Crystal & System & Functional & Remark & Result \\
\hline
AlN (amorphous) & reaction Al-N + CH3OH → Al-OCH3 + H-N of one molecule with one Al-N bond, at one 1.9 Å bond picked for a low transition state, with the attacked Al bonded to 4 N, and the leaving N to 5 Al at angles of 85°, 96°, 104° and 133° to the bond & r2SCAN+rVV10 & this method missed its lab check on reaction energies; a learned potential made the glass; other bonds change too; the search is unsure in glasses with a metal; the attacked bond doesn't fully break & free energy of reaction (each gas at 1 bar, 25 °C) 3.36 eV; free energy of reaction (each gas at 1 bar, 400 °C) 4.17 eV; free energy of reaction (each gas at 1 bar, 900 °C) 5.21 eV \\
CaMgSi2O6 (amorphous) & reaction Ca-O + NH3 → Ca-NH2 + H-O of one molecule with one Ca-O bond, one 2.44 Å bond taken as typical, Ca (attacked, 5 O neighbours) and O (leaving, 1 Si, 1 Mg and 2 Ca neighbours at 90°, 95° and 123° to the bond) & r2SCAN+rVV10 & this method missed its lab check on reaction energies; a learned potential made the glass; other bonds change too; the search is unsure in glasses with a metal & free energy of reaction (each gas at 1 bar, 25 °C) 2.03 eV; free energy of reaction (each gas at 1 bar, 400 °C) 2.65 eV; free energy of reaction (each gas at 1 bar, 900 °C) 3.42 eV \\
amorphous C96H54 (a-C:H, [H] = 36 at.%) & reaction C=C + NH3 → C(NH2)-CH of one molecule with one C=C bond, at one 1.35 Å bond picked for a low transition state and for a low product, with the attacked C bonded to 1 H and 2 C, and the double bond's other C to 1 H and 2 C at angles of 118° and 126° to the bond & r2SCAN+rVV10 & this method missed its lab check on reaction energies; the glass is a bond-switching model & free energy of reaction (each gas at 1 bar, 25 °C) -0.44 eV; free energy of reaction (each gas at 1 bar, 400 °C) 0.21 eV; free energy of reaction (each gas at 1 bar, 900 °C) 1.04 eV \\
amorphous Hf2Si2O5N2 & reaction Si-N + H2 → Si-H + H-N of one molecule with one Si-N bond, at one 1.78 Å bond picked for a low product, with the attacked Si bonded to 3 O and 1 N, and the leaving N to 3 Si at angles of 116° and 120° to the bond & r2SCAN+rVV10 & this method missed its lab check on reaction energies; a learned potential made the glass; the search is unsure in glasses with a metal & free energy of reaction (each gas at 1 bar, 25 °C) -0.66 eV; free energy of reaction (each gas at 1 bar, 400 °C) -0.17 eV; free energy of reaction (each gas at 1 bar, 900 °C) 0.50 eV \\
porous organosilicate glass (SiCOH) with two methyl groups to three Si (modelled as Si27C18O45H54) & reaction Si-CH3 + CH3OH → Si-OCH3 + CH4 of one molecule with one Si-CH3 bond, at one 1.84 Å bond picked as typical, with the attacked Si bonded to 3 O and 1 C, and the leaving C to 3 H and 1 Si at angles of 109°, 111° and 112° to the bond & r2SCAN+rVV10 & this method missed its lab check on reaction energies; the glass is a bond-switching model & free energy of reaction (each gas at 1 bar, with the by-product removed to the gas, 25 °C) -1.19 eV; free energy of reaction (each gas at 1 bar, with the by-product removed to the gas, 400 °C) -1.10 eV; free energy of reaction (each gas at 1 bar, with the by-product removed to the gas, 900 °C) -0.98 eV \\
borosilicate glass (Si30B8O72 model, Si:B = 15:4) & reaction Si-O + HCl → Si-Cl + H-O of one molecule with one Si-O bond, one representative site, d(Si–O) = 1.62 Å, ∠Si–O–Si = 130°, attacked Si bound to 4 O, leaving O to 2 Si & r2SCAN+rVV10 & this method missed its lab check on reaction energies; the glass is a bond-switching model & free energy of reaction (each gas at 1 bar, 25 °C) 1.32 eV; free energy of reaction (each gas at 1 bar, 400 °C) 1.90 eV; free energy of reaction (each gas at 1 bar, 900 °C) 2.64 eV \\
GeSe (amorphous) & reaction Ge-Se + HF → Ge-F + H-Se of one molecule with one Ge-Se bond, one representative site, d(Ge–Se) = 2.4 Å, ∠Ge–Se–Ge = 98°, attacked Ge bound to 4 Se, leaving Se to 2 Ge & r2SCAN+rVV10 & this method missed its lab check on reaction energies; a learned potential made the glass & free energy of reaction (each gas at 1 bar, 25 °C) 1.06 eV; free energy of reaction (each gas at 1 bar, 400 °C) 1.59 eV; free energy of reaction (each gas at 1 bar, 900 °C) 2.25 eV \\
Zn2SiO4 (amorphous) & reaction Zn-O + H2 → Zn-H + H-O of one molecule with one Zn-O bond, one representative bond of length 1.87 Å between the attacked Zn (bound to 4 O) and the departing O (bound to 1 Si and 2 Zn, at 111° and 127° to the bond) & r2SCAN+rVV10 & this method missed its lab check on reaction energies; a learned potential made the glass; the search is unsure in glasses with a metal; reducing the cations instead may be far more favourable & free energy of reaction (each gas at 1 bar, 25 °C) 1.96 eV; free energy of reaction (each gas at 1 bar, 400 °C) 2.45 eV; free energy of reaction (each gas at 1 bar, 900 °C) 3.11 eV \\
Si2N2O (amorphous) & reaction Si-N + HCl → Si-Cl + H-N of one molecule with one Si-N bond, single bond of length 1.72 Å chosen for a low saddle-point energy, nearest neighbours 1 O and 3 N for the attacked Si and 3 Si for the leaving N, angles to the bond at the latter 87° and 122° & r2SCAN+rVV10 & this method missed its lab check on reaction energies; a learned potential made the glass; the attacked bond doesn't fully break & free energy of reaction (each gas at 1 bar, 25 °C) 0.72 eV; free energy of reaction (each gas at 1 bar, 400 °C) 1.32 eV; free energy of reaction (each gas at 1 bar, 900 °C) 2.09 eV \\
La2Si2O7 (amorphous) & reaction La-O + CH3OH → La-OCH3 + H-O of one molecule with one La-O bond, one representative bond of length 2.51 Å between the attacked La (bound to 7 O) and the departing O (bound to 1 Si and 2 La, at 97° and 136° to the bond) & r2SCAN+rVV10 & this method missed its lab check on reaction energies; a learned potential made the glass; other bonds change too; the search is unsure in glasses with a metal; the molecule falls apart with no barrier & free energy of reaction (each gas at 1 bar, 25 °C) 1.77 eV; free energy of reaction (each gas at 1 bar, 400 °C) 2.54 eV; free energy of reaction (each gas at 1 bar, 900 °C) 3.52 eV \\
InGaZnO4 (amorphous) & reaction Ga-O + CH3OH → Ga-OCH3 + H-O of one molecule with one Ga-O bond, for cleavage of one typical 2.01 Å bond between the Ga under attack (bound to 5 O) and the departing O (bound to 2 Ga and 2 Zn, at 89°, 106° and 126° to that bond) & r2SCAN+rVV10 & this method missed its lab check on reaction energies; a learned potential made the glass; other bonds change too; the search is unsure in glasses with a metal; the molecule falls apart with no barrier; includes a lasting rearrangement of the glass & free energy of reaction (each gas at 1 bar, 25 °C) 1.98 eV; free energy of reaction (each gas at 1 bar, 400 °C) 2.75 eV; free energy of reaction (each gas at 1 bar, 900 °C) 3.74 eV \\
ZnSnO3 (amorphous) & reaction Sn-O + HF → Sn-F + H-O of one molecule with one Sn-O bond, one bond chosen for a low-lying TS, d(Sn–O) = 2.05 Å, ∠Sn–O–Sn = 109° and 144° from this bond, 6 O on the attacked Sn, 3 Sn on the leaving O & r2SCAN+rVV10 & this method missed its lab check on reaction energies; a learned potential made the glass; other bonds change too; the search is unsure in glasses with a metal; the attacked bond doesn't fully break; the energy may include a settling of the glass & free energy of reaction (each gas at 1 bar, 25 °C) 0.36 eV; free energy of reaction (each gas at 1 bar, 400 °C) 0.93 eV; free energy of reaction (each gas at 1 bar, 900 °C) 1.67 eV \\
Ta3N5 (amorphous) & reaction Ta-N + CH3OH → Ta-OCH3 + H-N of one molecule with one Ta-N bond, one Ta–N bond (2.11 Å, chosen for a low saddle-point energy), Ta under attack 6-fold coordinated by N, leaving N 4-fold by Ta at 95°, 119° and 148° to the bond & r2SCAN+rVV10 & this method missed its lab check on reaction energies; a learned potential made the glass; other bonds change too; the search is unsure in glasses with a metal; the attacked bond doesn't fully break & free energy of reaction (each gas at 1 bar, 25 °C) 1.06 eV; free energy of reaction (each gas at 1 bar, 400 °C) 1.84 eV; free energy of reaction (each gas at 1 bar, 900 °C) 2.84 eV \\
low-k organosilicate glass (SiCOH) with a 1:3 CH3:Si ratio (Si30C10O55H30 supercell) & reaction Si-O + HBr → Si-Br + H-O of one molecule with one Si-O bond, one representative site, d(Si–O) = 1.62 Å, ∠Si–O–Si = 137°, attacked Si bound to 4 O, leaving O to 2 Si & r2SCAN+rVV10 & this method missed its lab check on reaction energies; the glass is a bond-switching model; the attacked bond doesn't fully break & free energy of reaction (each gas at 1 bar, 25 °C) 1.83 eV; free energy of reaction (each gas at 1 bar, 400 °C) 2.43 eV; free energy of reaction (each gas at 1 bar, 900 °C) 3.20 eV \\
LaAlO3 (amorphous) & reaction La-O + CH3OH → La-OCH3 + H-O of one molecule with one La-O bond, one La–O bond (2.79 Å, chosen for a low saddle-point energy), La under attack 6-fold coordinated by O, leaving O 4-fold by La at 87°, 127° and 130° to the bond & r2SCAN+rVV10 & this method missed its lab check on reaction energies; a learned potential made the glass; other bonds change too; the search is unsure in glasses with a metal; the molecule falls apart with no barrier; the attacked bond doesn't fully break & free energy of reaction (each gas at 1 bar, 25 °C) -0.39 eV; free energy of reaction (each gas at 1 bar, 400 °C) 0.37 eV; free energy of reaction (each gas at 1 bar, 900 °C) 1.34 eV \\
amorphous Y2Si2O7 & reaction Si-O + NH3 → Si-NH2 + H-O of one molecule with one Si-O bond, at one 1.65 Å bond picked for a low product, with the attacked Si bonded to 4 O, and the leaving O to 1 Si and 2 Y at angles of 92° and 122° to the bond & r2SCAN+rVV10 & this method missed its lab check on reaction energies; a learned potential made the glass; other bonds change too; the search is unsure in glasses with a metal & free energy of reaction (each gas at 1 bar, 25 °C) 0.59 eV; free energy of reaction (each gas at 1 bar, 400 °C) 1.25 eV; free energy of reaction (each gas at 1 bar, 900 °C) 2.10 eV \\
amorphous SiBCN with 8 at.% H (Si28B24N54C8H10 model) & reaction Si-N + CH3OH → Si-OCH3 + H-N of one molecule with one Si-N bond, single site chosen for a low-energy TS and product: bond length 1.84 Å, Si under attack bound to 4 N, departing N bound to 3 Si with angles of 108° and 129° to that bond & r2SCAN+rVV10 & this method missed its lab check on reaction energies; the glass is a bond-switching model; this glass's gap and easiest reactions may be those of defects & free energy of reaction (each gas at 1 bar, 25 °C) -1.64 eV; free energy of reaction (each gas at 1 bar, 400 °C) -0.99 eV; free energy of reaction (each gas at 1 bar, 900 °C) -0.16 eV \\
amorphous MgSiO3 & reaction Si-O + HBr → Si-Br + H-O of one molecule with one Si-O bond, at one 1.61 Å bond picked as typical, with the attacked Si bonded to 4 O, and the leaving O to 1 Si and 2 Mg at angles of 112° and 125° to the bond & r2SCAN+rVV10 & this method missed its lab check on reaction energies; a learned potential made the glass; other bonds change too; the search is unsure in glasses with a metal; the molecule splits at another bond first; counted from a lower form of the glass & free energy of reaction (each gas at 1 bar, 25 °C) 1.91 eV; free energy of reaction (each gas at 1 bar, 400 °C) 2.51 eV; free energy of reaction (each gas at 1 bar, 900 °C) 3.27 eV \\
La2O3 (amorphous) & reaction La-O + CH3OH → La-OCH3 + H-O of one molecule with one La-O bond, one La–O bond (2.36 Å, chosen for a low saddle-point energy), La under attack 6-fold coordinated by O, leaving O 4-fold by La at 98°, 102° and 103° to the bond & r2SCAN+rVV10 & this method missed its lab check on reaction energies; a learned potential made the glass; other bonds change too; the search is unsure in glasses with a metal; the molecule falls apart with no barrier; the attacked bond doesn't fully break & free energy of reaction (each gas at 1 bar, 25 °C) -0.46 eV; free energy of reaction (each gas at 1 bar, 400 °C) 0.23 eV; free energy of reaction (each gas at 1 bar, 900 °C) 1.09 eV \\
amorphous organosilica (SiCOH) with a quarter of its siloxane linkages replaced by Si-CH2-Si (represented by Si32C16O48H32) & reaction Si-C + HBr → Si-Br + H-C of one molecule with one Si-C bond, for one 1.87 Å Si–C bond selected for low transition-state energy, attacked Si coordinated by 2 O and 2 C, leaving C by 2 H and 2 Si, at 109°, 110° and 111° to the breaking bond & r2SCAN+rVV10 & this method missed its lab check on reaction energies; the glass is a bond-switching model & free energy of reaction (each gas at 1 bar, 25 °C) 0.69 eV; free energy of reaction (each gas at 1 bar, 400 °C) 1.26 eV; free energy of reaction (each gas at 1 bar, 900 °C) 2.00 eV \\
hydrogenated amorphous silicon carbide (SiC:H) with 42% H (modelled as Si40C44H60) & reaction Si-C + CH3OH → Si-OCH3 + H-C of one molecule with one Si-C bond, at one 1.86 Å bond picked as typical, with the attacked Si bonded to 1 H and 3 C, and the leaving C to 4 Si at angles of 95°, 104° and 109° to the bond & r2SCAN+rVV10 & this method missed its lab check on reaction energies; the glass is a bond-switching model & free energy of reaction (each gas at 1 bar, 25 °C) 1.83 eV; free energy of reaction (each gas at 1 bar, 400 °C) 2.59 eV; free energy of reaction (each gas at 1 bar, 900 °C) 3.54 eV \\
amorphous In2O3 & reaction In-O + H2 → In-H + H-O of one molecule with one In-O bond, at one 2.23 Å bond picked as typical, with the attacked In bonded to 6 O, and the leaving O to 4 In at angles of 101°, 103° and 114° to the bond & r2SCAN+rVV10 & this method missed its lab check on reaction energies; a learned potential made the glass; other bonds change too; the search is unsure in glasses with a metal; reducing the cations instead may be far more favourable & free energy of reaction (each gas at 1 bar, 25 °C) 1.53 eV; free energy of reaction (each gas at 1 bar, 400 °C) 2.02 eV; free energy of reaction (each gas at 1 bar, 900 °C) 2.68 eV \\